Relaxed structures from a DFT study of Rh at the Σ5 (310)[001] symmetric tilt grain boundary in bcc Mo

They can include metastable forms and reference structures, such as a clean host or a free molecule. Learned potentials proposed many of the starting structures, and made any amorphous part.

A periodic cell (Mo129Rh), relaxed in r2SCAN with the first 15 atoms held:
130
Lattice="7.8769 4.9818 0 -7.8769 4.9818 0 0 0 26.3914" pbc="T T T"
Mo -4.726 4.444 0
Mo -1.575 4.444 0
Mo 1.575 4.444 0
Mo 4.726 4.444 0
Mo 0 9.426 0
Mo -1.998 1.502 1.194
Mo 1.153 1.502 1.194
Mo -3.573 6.484 1.194
Mo -0.422 6.484 1.194
Mo 2.728 6.484 1.194
Mo -1.153 1.502 25.198
Mo 1.998 1.502 25.198
Mo -2.728 6.484 25.198
Mo 0.422 6.484 25.198
Mo 3.573 6.484 25.198
Mo -3.467 3.497 2.115
Mo -0.316 3.497 2.114
Mo 2.834 3.497 2.116
Mo -1.893 8.478 2.114
Mo 1.258 8.479 2.114
Mo -0.334 0.484 3.113
Mo -5.06 5.466 3.113
Mo -1.909 5.468 3.115
Mo 1.242 5.465 3.111
Mo 4.393 5.466 3.113
Mo -1.899 2.492 4.118
Mo 1.252 2.492 4.12
Mo -3.475 7.473 4.119
Mo -0.322 7.473 4.119
Mo 2.828 7.475 4.119
Mo -6.622 4.475 5.104
Mo -3.471 4.476 5.106
Mo -0.323 4.474 5.101
Mo 2.828 4.474 5.104
Mo 5.981 4.474 5.103
Mo -0.323 1.482 6.099
Mo -5.047 6.462 6.098
Mo -1.897 6.464 6.108
Mo 1.254 6.463 6.096
Mo 4.404 6.464 6.097
Mo -5.046 3.479 7.104
Mo -1.896 3.478 7.106
Mo 1.257 3.477 7.104
Mo 4.408 3.479 7.106
Mo -0.322 8.46 7.104
Mo -6.61 5.473 8.097
Mo -3.468 5.473 8.108
Mo -0.318 5.464 8.093
Mo 2.828 5.472 8.09
Mo 5.984 5.465 8.104
Mo -3.465 2.473 9.084
Mo -0.316 2.466 9.09
Mo 2.844 2.469 9.087
Mo -1.888 7.457 9.103
Mo 1.258 7.451 9.083
Mo -5.064 4.466 10.094
Mo -1.909 4.468 10.095
Mo 1.265 4.461 10.085
Mo 4.39 4.493 10.07
Mo -0.306 9.466 10.071
Mo -1.875 1.429 11.101
Mo 1.285 1.47 11.095
Mo -0.272 6.412 11.057
Mo 2.85 6.448 11.076
Mo -3.416 6.461 11.115
Mo -3.567 3.45 12.006
Mo -0.402 3.47 12.004
Mo 2.798 3.474 11.989
Mo 1.121 8.443 12.01
Rh -1.898 8.455 11.952
Mo 0.005 0.574 13.222
Mo -4.725 5.518 13.182
Mo 1.576 5.521 13.185
Mo -1.583 5.565 13.162
Mo 4.719 5.581 13.242
Mo -2.741 3.503 14.389
Mo 0.401 3.498 14.387
Mo 3.542 3.482 14.397
Mo -1.217 8.465 14.372
Mo 1.985 8.467 14.385
Mo -1.279 1.497 15.304
Mo 1.878 1.492 15.301
Mo -2.852 6.473 15.316
Mo 0.29 6.493 15.283
Mo 3.452 6.473 15.301
Mo -4.408 4.504 16.303
Mo -1.251 4.507 16.306
Mo 1.897 4.504 16.307
Mo 5.057 4.495 16.303
Mo 0.315 9.477 16.289
Mo -2.835 2.49 17.309
Mo 0.316 2.489 17.308
Mo 3.465 2.49 17.314
Mo -1.259 7.476 17.31
Mo 1.886 7.475 17.312
Mo -5.982 5.491 18.294
Mo -2.831 5.487 18.298
Mo 0.319 5.49 18.29
Mo 3.47 5.488 18.292
Mo 6.62 5.489 18.293
Mo -4.406 3.498 19.286
Mo -1.256 3.497 19.288
Mo 1.894 3.498 19.289
Mo 5.046 3.496 19.288
Mo 0.321 8.48 19.284
Mo 0.32 1.497 20.295
Mo -4.407 6.478 20.295
Mo -1.255 6.478 20.296
Mo 1.895 6.478 20.296
Mo 5.046 6.479 20.295
Mo -5.979 4.486 21.289
Mo -2.827 4.486 21.289
Mo 0.324 4.487 21.288
Mo 3.474 4.487 21.289
Mo 6.624 4.487 21.289
Mo -1.251 2.501 22.273
Mo 1.899 2.501 22.274
Mo -2.827 7.483 22.274
Mo 0.324 7.483 22.273
Mo 3.475 7.483 22.273
Mo 0.332 0.491 23.279
Mo -4.393 5.473 23.28
Mo -1.243 5.473 23.279
Mo 1.908 5.473 23.279
Mo 5.058 5.473 23.279
Mo -2.836 3.5 24.28
Mo 0.315 3.501 24.279
Mo 3.466 3.501 24.279
Mo -1.26 8.483 24.279
Mo 1.89 8.482 24.279

A periodic cell (Mo129Rh), relaxed in r2SCAN with the first 15 atoms held:
130
Lattice="7.8769 4.9818 0 -7.8769 4.9818 0 0 0 26.3914" pbc="T T T"
Mo -4.726 4.444 0
Mo -1.575 4.444 0
Mo 1.575 4.444 0
Mo 4.726 4.444 0
Mo 0 9.426 0
Mo -1.998 1.502 1.194
Mo 1.153 1.502 1.194
Mo -3.573 6.484 1.194
Mo -0.422 6.484 1.194
Mo 2.728 6.484 1.194
Mo -1.153 1.502 25.198
Mo 1.998 1.502 25.198
Mo -2.728 6.484 25.198
Mo 0.422 6.484 25.198
Mo 3.573 6.484 25.198
Mo -3.47 3.497 2.114
Mo -0.32 3.496 2.115
Mo 2.831 3.497 2.116
Mo -1.895 8.479 2.114
Mo 1.256 8.479 2.115
Mo -0.338 0.486 3.114
Mo -5.064 5.467 3.113
Mo -1.913 5.467 3.112
Mo 1.238 5.467 3.113
Mo 4.389 5.467 3.112
Mo -1.905 2.494 4.12
Mo 1.245 2.493 4.12
Mo -3.481 7.475 4.119
Mo -0.33 7.475 4.119
Mo 2.821 7.474 4.12
Mo -6.631 4.479 5.104
Mo -3.48 4.477 5.104
Mo -0.329 4.476 5.103
Mo 2.822 4.478 5.106
Mo 5.972 4.478 5.103
Mo -0.332 1.486 6.103
Mo -5.059 6.467 6.098
Mo -1.907 6.466 6.095
Mo 1.246 6.466 6.096
Mo 4.396 6.466 6.098
Mo -5.059 3.484 7.106
Mo -1.907 3.483 7.113
Mo 1.244 3.483 7.106
Mo 4.397 3.484 7.108
Mo -0.33 8.465 7.104
Mo -6.631 5.477 8.102
Mo -3.479 5.473 8.1
Mo -0.33 5.47 8.094
Mo 2.819 5.473 8.103
Mo 5.972 5.473 8.104
Mo -3.476 2.473 9.082
Mo -0.326 2.48 9.1
Mo 2.822 2.478 9.083
Mo -1.896 7.454 9.084
Mo 1.256 7.461 9.071
Mo -5.068 4.489 10.089
Mo -1.919 4.48 10.099
Mo 1.231 4.483 10.093
Mo 4.392 4.479 10.094
Mo -0.336 9.465 10.088
Mo -1.882 1.476 11.106
Mo 1.262 1.473 11.099
Mo -3.475 6.444 11.08
Mo -0.311 6.446 11.051
Mo 2.837 6.448 11.089
Mo -3.587 3.446 12.013
Mo -0.466 3.489 12.042
Mo 2.733 3.472 12.005
Mo -1.983 8.434 11.998
Mo 1.148 8.439 11.998
Mo 0.009 0.511 13.19
Mo -4.682 5.496 13.223
Mo 1.534 5.495 13.168
Mo 4.72 5.49 13.2
Rh -1.571 5.745 13.198
Mo -2.682 3.489 14.35
Mo 0.438 3.445 14.381
Mo 3.578 3.455 14.396
Mo -1.165 8.432 14.395
Mo 1.995 8.452 14.388
Mo -1.268 1.477 15.287
Mo 1.89 1.467 15.303
Mo -2.839 6.446 15.341
Mo 0.327 6.445 15.312
Mo 3.466 6.456 15.293
Mo -4.382 4.486 16.299
Mo -1.233 4.482 16.295
Mo 1.915 4.49 16.303
Mo 5.061 4.485 16.304
Mo 0.333 9.463 16.297
Mo -2.823 2.482 17.29
Mo 0.326 2.475 17.31
Mo 3.472 2.481 17.321
Mo -1.254 7.455 17.308
Mo 1.905 7.461 17.308
Mo -5.968 5.474 18.29
Mo -2.82 5.471 18.3
Mo 0.33 5.474 18.294
Mo 3.482 5.479 18.291
Mo 6.632 5.475 18.29
Mo -4.397 3.484 19.286
Mo -1.247 3.484 19.28
Mo 1.906 3.485 19.287
Mo 5.055 3.485 19.288
Mo 0.328 8.467 19.284
Mo 0.329 1.485 20.295
Mo -4.397 6.467 20.296
Mo -1.246 6.467 20.297
Mo 1.906 6.468 20.294
Mo 5.056 6.468 20.289
Mo -5.971 4.478 21.287
Mo -2.82 4.476 21.289
Mo 0.331 4.477 21.289
Mo 3.481 4.479 21.288
Mo 6.632 4.478 21.289
Mo -1.245 2.494 22.271
Mo 1.906 2.493 22.273
Mo -2.82 7.476 22.274
Mo 0.331 7.476 22.273
Mo 3.482 7.476 22.273
Mo 0.336 0.486 23.28
Mo -4.389 5.468 23.279
Mo -1.238 5.467 23.28
Mo 1.912 5.467 23.279
Mo 5.063 5.468 23.278
Mo -2.832 3.497 24.279
Mo 0.319 3.497 24.279
Mo 3.469 3.497 24.279
Mo -1.256 8.478 24.279
Mo 1.894 8.479 24.277

A periodic cell (Mo129Rh), relaxed in r2SCAN with the first 15 atoms held:
130
Lattice="7.8769 4.9818 0 -7.8769 4.9818 0 0 0 26.3914" pbc="T T T"
Mo -4.726 4.444 0
Mo -1.575 4.444 0
Mo 1.575 4.444 0
Mo 4.726 4.444 0
Mo 0 9.426 0
Mo -1.998 1.502 1.194
Mo 1.153 1.502 1.194
Mo -3.573 6.484 1.194
Mo -0.422 6.484 1.194
Mo 2.728 6.484 1.194
Mo -1.153 1.502 25.198
Mo 1.998 1.502 25.198
Mo -2.728 6.484 25.198
Mo 0.422 6.484 25.198
Mo 3.573 6.484 25.198
Mo -3.472 3.494 2.116
Mo -0.322 3.493 2.115
Mo 2.831 3.493 2.114
Mo -1.897 8.475 2.113
Mo 1.254 8.475 2.114
Mo -0.339 0.48 3.111
Mo -5.066 5.461 3.113
Mo -1.914 5.46 3.111
Mo 1.238 5.461 3.111
Mo 4.388 5.46 3.111
Mo -1.906 2.484 4.117
Mo 1.246 2.485 4.118
Mo -3.481 7.465 4.118
Mo -0.329 7.466 4.119
Mo 2.822 7.465 4.117
Mo -6.631 4.467 5.101
Mo -3.48 4.468 5.112
Mo -0.328 4.465 5.103
Mo 2.822 4.465 5.105
Mo 5.971 4.467 5.104
Mo -0.332 1.471 6.096
Mo -5.057 6.453 6.1
Mo -1.911 6.452 6.094
Mo 1.241 6.454 6.093
Mo 4.393 6.452 6.096
Mo -5.057 3.466 7.101
Mo -1.909 3.469 7.1
Mo 1.239 3.473 7.098
Mo 4.396 3.465 7.109
Mo -0.326 8.453 7.098
Mo -6.632 5.454 8.096
Mo -3.481 5.46 8.119
Mo -0.329 5.454 8.099
Mo 2.823 5.456 8.105
Mo 5.967 5.464 8.1
Mo -1.878 7.467 9.048
Mo -3.476 2.446 9.089
Mo -0.316 2.445 9.08
Mo 2.813 2.462 9.085
Mo 1.241 7.426 9.078
Mo -5.104 4.415 10.068
Mo -1.893 4.431 10.067
Mo 4.376 4.433 10.099
Mo 1.24 4.465 10.094
Mo -0.358 9.441 10.093
Rh -3.436 6.354 11.002
Mo 1.311 1.441 11.07
Mo -1.876 1.453 11.094
Mo -0.363 6.439 11.071
Mo 2.836 6.446 11.104
Mo -3.571 3.538 11.975
Mo -0.414 3.471 11.99
Mo 2.695 3.455 12.043
Mo -2.059 8.427 12.047
Mo 1.135 8.441 12.002
Mo 0.017 0.555 13.179
Mo -1.54 5.518 13.232
Mo 1.569 5.529 13.206
Mo 4.732 5.515 13.176
Mo -4.688 5.622 13.258
Mo -2.741 3.485 14.381
Mo 0.414 3.487 14.4
Mo 3.562 3.518 14.409
Mo -1.155 8.482 14.374
Mo 2.008 8.51 14.366
Mo -1.25 1.5 15.306
Mo 1.899 1.501 15.312
Mo -2.833 6.489 15.3
Mo 0.319 6.481 15.309
Mo 3.47 6.487 15.307
Mo -4.384 4.51 16.303
Mo -1.24 4.506 16.309
Mo 1.909 4.513 16.316
Mo 5.07 4.515 16.309
Mo 0.343 9.492 16.301
Mo -2.819 2.499 17.311
Mo 0.329 2.501 17.319
Mo 3.486 2.501 17.314
Mo -1.24 7.479 17.309
Mo 1.909 7.484 17.305
Mo -5.967 5.495 18.296
Mo -2.816 5.494 18.296
Mo 0.334 5.495 18.299
Mo 3.485 5.496 18.299
Mo 6.636 5.493 18.297
Mo -4.393 3.502 19.288
Mo -1.243 3.5 19.289
Mo 1.909 3.502 19.293
Mo 5.061 3.502 19.29
Mo 0.333 8.483 19.288
Mo 0.331 1.498 20.299
Mo -4.394 6.482 20.298
Mo -1.244 6.481 20.298
Mo 1.908 6.483 20.296
Mo 5.058 6.482 20.298
Mo -5.968 4.489 21.291
Mo -2.818 4.489 21.292
Mo 0.334 4.489 21.291
Mo 3.485 4.49 21.291
Mo 6.636 4.488 21.29
Mo -1.243 2.503 22.275
Mo 1.908 2.502 22.276
Mo -2.819 7.485 22.275
Mo 0.333 7.485 22.274
Mo 3.484 7.486 22.275
Mo 0.339 0.492 23.281
Mo -4.388 5.474 23.28
Mo -1.238 5.474 23.281
Mo 1.913 5.474 23.28
Mo 5.064 5.474 23.281
Mo -2.832 3.5 24.281
Mo 0.318 3.5 24.28
Mo 3.469 3.5 24.279
Mo -1.256 8.482 24.279
Mo 1.894 8.482 24.28

A periodic cell (Mo129Rh), relaxed in r2SCAN with the first 15 atoms held:
130
Lattice="7.8769 4.9818 0 -7.8769 4.9818 0 0 0 26.3914" pbc="T T T"
Mo -4.726 4.444 0
Mo -1.575 4.444 0
Mo 1.575 4.444 0
Mo 4.726 4.444 0
Mo 0 9.426 0
Mo -1.998 1.502 1.194
Mo 1.153 1.502 1.194
Mo -3.573 6.484 1.194
Mo -0.422 6.484 1.194
Mo 2.728 6.484 1.194
Mo -1.153 1.502 25.198
Mo 1.998 1.502 25.198
Mo -2.728 6.484 25.198
Mo 0.422 6.484 25.198
Mo 3.573 6.484 25.198
Mo -3.471 3.498 2.113
Mo -0.32 3.496 2.112
Mo 2.83 3.497 2.114
Mo -1.896 8.478 2.113
Mo 1.255 8.478 2.114
Mo -0.338 0.484 3.112
Mo -5.065 5.466 3.112
Mo -1.913 5.467 3.11
Mo 1.235 5.465 3.111
Mo 4.387 5.467 3.11
Mo -1.905 2.493 4.118
Mo 1.242 2.491 4.119
Mo -3.483 7.474 4.118
Mo -0.332 7.477 4.131
Mo 2.818 7.474 4.118
Mo -6.636 4.475 5.103
Mo -3.484 4.476 5.101
Mo -0.332 4.475 5.101
Mo 2.82 4.477 5.102
Mo 5.973 4.475 5.098
Mo -0.337 1.482 6.1
Mo -5.055 6.47 6.089
Mo -1.909 6.466 6.094
Mo 1.238 6.467 6.099
Mo 4.384 6.471 6.087
Mo -5.061 3.483 7.106
Mo -1.904 3.488 7.104
Mo 1.241 3.482 7.105
Mo 4.394 3.484 7.104
Mo -0.336 8.472 7.14
Mo -6.617 5.486 8.079
Mo -3.489 5.462 8.092
Mo -0.333 5.459 8.099
Mo 2.823 5.465 8.094
Mo 5.941 5.497 8.055
Mo -0.326 2.426 9.101
Mo -3.471 2.472 9.081
Mo 2.817 2.469 9.081
Mo -1.933 7.423 9.06
Mo 1.267 7.433 9.075
Rh -0.381 9.442 10.023
Mo -5.108 4.482 10.082
Mo -1.92 4.481 10.088
Mo 1.249 4.477 10.088
Mo 4.433 4.487 10.076
Mo -0.315 6.481 11.048
Mo -1.892 1.494 11.113
Mo 1.285 1.479 11.118
Mo -3.459 6.459 11.075
Mo 2.839 6.463 11.077
Mo -3.582 3.481 12.002
Mo -0.41 3.483 11.995
Mo 2.761 3.495 11.993
Mo -1.997 8.441 12.022
Mo 1.161 8.43 12.02
Mo 0.019 0.529 13.196
Mo -4.723 5.544 13.189
Mo -1.567 5.54 13.185
Mo 1.581 5.518 13.189
Mo 4.741 5.496 13.185
Mo -2.728 3.48 14.378
Mo 0.42 3.474 14.387
Mo 3.563 3.465 14.399
Mo -1.159 8.45 14.389
Mo 2.001 8.456 14.369
Mo -1.252 1.473 15.296
Mo 1.894 1.475 15.31
Mo -2.831 6.462 15.305
Mo 0.323 6.462 15.305
Mo 3.475 6.459 15.302
Mo -4.385 4.492 16.305
Mo -1.236 4.491 16.297
Mo 1.911 4.492 16.305
Mo 5.062 4.493 16.305
Mo 0.341 9.475 16.311
Mo -2.819 2.483 17.306
Mo 0.329 2.483 17.309
Mo 3.481 2.483 17.314
Mo -1.244 7.464 17.308
Mo 1.908 7.465 17.304
Mo -5.972 5.479 18.295
Mo -2.821 5.479 18.293
Mo 0.331 5.479 18.294
Mo 3.482 5.48 18.294
Mo 6.632 5.48 18.292
Mo -4.395 3.488 19.287
Mo -1.245 3.489 19.285
Mo 1.906 3.488 19.288
Mo 5.057 3.488 19.287
Mo 0.331 8.47 19.288
Mo 0.331 1.489 20.295
Mo -4.395 6.47 20.297
Mo -1.244 6.471 20.296
Mo 1.906 6.471 20.294
Mo 5.057 6.471 20.295
Mo -5.969 4.48 21.289
Mo -2.819 4.48 21.288
Mo 0.332 4.48 21.289
Mo 3.483 4.481 21.289
Mo 6.634 4.481 21.288
Mo -1.245 2.496 22.273
Mo 1.906 2.496 22.274
Mo -2.82 7.478 22.273
Mo 0.33 7.478 22.273
Mo 3.481 7.478 22.273
Mo 0.337 0.488 23.28
Mo -4.389 5.469 23.28
Mo -1.238 5.469 23.279
Mo 1.912 5.469 23.28
Mo 5.063 5.469 23.28
Mo -2.832 3.498 24.278
Mo 0.319 3.498 24.278
Mo 3.469 3.498 24.279
Mo -1.257 8.48 24.279
Mo 1.894 8.48 24.279

A periodic cell (Mo130Rh), relaxed in r2SCAN with the first 15 atoms held:
131
Lattice="7.8769 4.9818 0 -7.8769 4.9818 0 0 0 26.3914" pbc="T T T"
Mo -4.726 4.444 0
Mo -1.575 4.444 0
Mo 1.575 4.444 0
Mo 4.726 4.444 0
Mo 0 9.426 0
Mo -1.998 1.502 1.194
Mo 1.153 1.502 1.194
Mo -3.573 6.484 1.194
Mo -0.422 6.484 1.194
Mo 2.728 6.484 1.194
Mo -1.153 1.502 25.198
Mo 1.998 1.502 25.198
Mo -2.728 6.484 25.198
Mo 0.422 6.484 25.198
Mo 3.573 6.484 25.198
Mo -3.457 3.497 2.1
Mo -0.306 3.498 2.097
Mo 2.844 3.497 2.098
Mo -1.882 8.478 2.097
Mo 1.27 8.478 2.095
Mo -0.322 0.488 3.091
Mo -5.049 5.468 3.091
Mo -1.898 5.466 3.095
Mo 1.252 5.468 3.095
Mo 4.403 5.468 3.092
Mo -1.882 2.497 4.094
Mo 1.269 2.499 4.094
Mo -3.457 7.478 4.091
Mo -0.306 7.48 4.094
Mo 2.844 7.481 4.095
Mo -6.602 4.479 5.066
Mo -3.449 4.482 5.077
Mo -0.3 4.485 5.075
Mo 2.85 4.484 5.072
Mo 6.002 4.483 5.073
Mo -0.292 1.495 6.06
Mo -5.019 6.471 6.056
Mo -1.868 6.474 6.061
Mo 1.278 6.475 6.066
Mo 4.429 6.477 6.057
Mo 4.441 3.491 7.046
Mo -5.02 3.493 7.068
Mo -1.868 3.496 7.065
Mo 1.284 3.495 7.066
Mo -0.287 8.469 7.066
Mo -6.581 5.475 8.027
Mo 6.027 5.492 8.043
Mo -3.429 5.487 8.059
Mo -0.282 5.479 8.07
Mo 2.859 5.492 8.051
Mo -3.435 2.498 9.03
Mo -0.278 2.494 9.042
Mo 2.878 2.486 9.006
Mo -1.84 7.462 9.032
Mo 1.296 7.468 9.05
Mo 4.51 4.536 9.948
Mo -5.008 4.49 10.046
Mo -1.87 4.494 10.043
Mo -0.27 9.467 10.034
Mo 1.292 4.493 10.05
Mo 1.303 1.446 10.915
Mo -1.838 1.494 11.045
Mo -3.395 6.442 11.047
Mo -0.265 6.454 11.072
Mo 2.855 6.48 11.061
Mo 3.117 3.628 11.746
Mo -3.526 3.448 11.98
Mo -0.476 3.515 11.986
Mo -1.889 8.457 11.957
Mo 1.198 8.451 11.986
Mo -0.056 0.452 13.197
Rh 1.582 2.5 13.194
Mo -4.665 5.429 13.194
Mo 1.575 5.419 13.195
Mo -1.608 5.561 13.205
Mo 4.763 5.564 13.187
Mo -2.835 3.472 14.437
Mo 3.632 3.515 14.408
Mo -1.196 8.43 14.411
Mo 1.954 8.447 14.408
Mo 0.042 3.623 14.645
Mo -1.329 1.461 15.345
Mo -2.886 6.476 15.347
Mo 0.296 6.479 15.332
Mo 3.418 6.454 15.32
Mo 1.85 1.446 15.475
Mo 1.859 4.494 16.342
Mo 5.019 4.496 16.349
Mo 0.282 9.473 16.347
Mo -4.456 4.486 16.359
Mo -1.359 4.537 16.442
Mo 3.431 2.496 17.35
Mo 1.856 7.469 17.343
Mo -2.884 2.48 17.361
Mo 0.276 2.486 17.385
Mo -1.291 7.48 17.36
Mo -2.874 5.491 18.35
Mo 0.292 5.493 18.342
Mo 3.434 5.481 18.324
Mo 6.582 5.487 18.335
Mo -6.02 5.476 18.366
Mo -4.441 3.488 19.326
Mo -1.291 3.492 19.345
Mo 1.866 3.494 19.326
Mo 5.018 3.496 19.327
Mo 0.293 8.475 19.324
Mo 0.292 1.49 20.337
Mo -4.435 6.477 20.332
Mo -1.28 6.477 20.334
Mo 1.871 6.475 20.326
Mo 5.016 6.474 20.331
Mo -5.999 4.479 21.326
Mo -2.849 4.483 21.319
Mo 0.303 4.483 21.319
Mo 3.453 4.484 21.317
Mo 6.602 4.482 21.316
Mo -1.268 2.495 22.302
Mo 1.882 2.499 22.299
Mo -2.844 7.479 22.298
Mo 0.309 7.48 22.297
Mo 3.457 7.48 22.299
Mo 0.323 0.486 23.3
Mo -4.404 5.47 23.301
Mo -1.253 5.468 23.299
Mo 1.898 5.469 23.297
Mo 5.048 5.467 23.297
Mo -2.845 3.496 24.296
Mo 0.306 3.497 24.297
Mo 3.457 3.498 24.297
Mo -1.27 8.479 24.294
Mo 1.881 8.478 24.3

A periodic cell (Mo130Rh), relaxed in r2SCAN with the first 15 atoms held:
131
Lattice="7.8769 4.9818 0 -7.8769 4.9818 0 0 0 26.3914" pbc="T T T"
Mo -4.726 4.444 0
Mo -1.575 4.444 0
Mo 1.575 4.444 0
Mo 4.726 4.444 0
Mo 0 9.426 0
Mo -1.998 1.502 1.194
Mo 1.153 1.502 1.194
Mo -3.573 6.484 1.194
Mo -0.422 6.484 1.194
Mo 2.728 6.484 1.194
Mo -1.153 1.502 25.198
Mo 1.998 1.502 25.198
Mo -2.728 6.484 25.198
Mo 0.422 6.484 25.198
Mo 3.573 6.484 25.198
Mo -3.494 3.489 2.101
Mo -0.342 3.488 2.098
Mo 2.81 3.489 2.099
Mo -1.916 8.471 2.101
Mo 1.233 8.47 2.097
Mo -0.374 0.474 3.091
Mo -5.1 5.455 3.089
Mo -1.948 5.454 3.091
Mo 1.202 5.457 3.096
Mo 4.352 5.454 3.094
Mo -1.959 2.478 4.097
Mo 1.192 2.479 4.094
Mo -3.533 7.461 4.097
Mo -0.384 7.462 4.101
Mo 2.767 7.459 4.097
Mo -6.7 4.458 5.067
Mo -3.548 4.46 5.074
Mo -0.397 4.459 5.068
Mo 2.757 4.462 5.072
Mo 5.904 4.462 5.079
Mo -0.414 1.463 6.06
Mo -5.137 6.446 6.059
Mo -1.985 6.448 6.055
Mo 4.314 6.445 6.07
Mo 1.165 6.45 6.072
Mo -5.158 3.455 7.062
Mo -2.015 3.461 7.063
Mo 1.147 3.468 7.053
Mo 4.305 3.46 7.071
Mo -0.428 8.44 7.08
Mo -6.748 5.437 8.032
Mo -3.597 5.438 8.047
Mo -0.436 5.439 8.031
Mo 2.724 5.444 8.059
Mo 5.864 5.442 8.066
Mo -0.489 2.475 9.001
Mo 2.702 2.458 9.009
Mo -2.021 7.441 9.022
Mo -3.613 2.448 9.055
Mo 1.126 7.441 9.06
Mo -5.235 4.399 10.017
Mo 1.151 4.461 10.028
Mo -2.07 4.438 10.051
Mo 4.282 4.43 10.076
Mo -0.464 9.411 10.097
Mo 1.003 1.575 10.819
Mo -0.442 6.348 10.942
Mo -2.034 1.46 11.037
Mo -3.638 6.361 10.97
Mo 2.74 6.394 11.032
Mo -0.512 3.511 11.979
Mo -2.152 8.342 12.042
Mo 2.668 3.352 12.054
Mo -3.789 3.47 12.06
Mo 0.859 8.039 12.249
Rh -5.74 5.361 12.558
Mo -0.311 0.629 13.105
Mo 4.686 5.539 13.168
Mo 1.72 5.516 13.252
Mo -1.107 5.694 13.336
Mo -3.636 5.957 13.558
Mo 0.542 3.437 14.372
Mo -2.563 3.507 14.371
Mo -1.115 8.544 14.415
Mo 2.156 8.522 14.442
Mo 3.641 3.556 14.458
Mo 2.075 1.5 15.29
Mo -1.152 1.509 15.359
Mo 3.596 6.529 15.353
Mo 0.491 6.55 15.379
Mo -2.578 6.569 15.606
Mo -4.229 4.535 16.342
Mo 2.014 4.531 16.344
Mo 0.472 9.53 16.32
Mo -1.077 4.499 16.354
Mo 5.166 4.556 16.39
Mo 0.449 2.518 17.343
Mo -2.703 2.537 17.356
Mo 3.572 2.539 17.39
Mo -1.088 7.534 17.399
Mo 2.035 7.511 17.359
Mo -5.864 5.523 18.323
Mo 0.447 5.515 18.344
Mo 3.584 5.524 18.337
Mo 6.741 5.521 18.336
Mo -2.708 5.505 18.386
Mo -4.298 3.525 19.323
Mo -1.148 3.517 19.327
Mo 1.993 3.521 19.325
Mo 5.148 3.526 19.346
Mo 0.437 8.514 19.328
Mo 0.409 1.519 20.328
Mo -4.323 6.499 20.337
Mo -1.165 6.501 20.34
Mo 1.983 6.498 20.333
Mo 5.133 6.504 20.329
Mo -5.906 4.505 21.316
Mo -2.755 4.499 21.33
Mo 0.397 4.502 21.318
Mo 3.544 4.506 21.318
Mo 6.696 4.506 21.32
Mo -1.193 2.514 22.297
Mo 1.956 2.515 22.296
Mo -2.77 7.495 22.301
Mo 0.384 7.498 22.297
Mo 3.534 7.498 22.296
Mo 0.371 0.5 23.296
Mo -4.356 5.482 23.299
Mo -1.204 5.481 23.302
Mo 1.946 5.481 23.299
Mo 5.097 5.481 23.295
Mo -2.814 3.5 24.298
Mo 0.338 3.501 24.295
Mo 3.49 3.504 24.292
Mo -1.236 8.485 24.294
Mo 1.913 8.485 24.293
